First-principles data

Q: What does DFT (PBEsol) give for Hg3ZnSeSTe2 in Amm2, no. 38?
A: The shear modulus (Hill average) is 15.45 GPa, the Young's modulus (Hill average) is 42.02 GPa, the highest zone-centre vibration of the computed cell is 236.9 cm⁻¹, the energy of mixing from Hg3ZnSe2Te2 and Hg3ZnS2Te2 in the Amm2 structure is -3.186 meV/atom, the Poisson's ratio (Hill average) is 0.360 and the longitudinal speed of sound in a polycrystal is 3.087 km/s.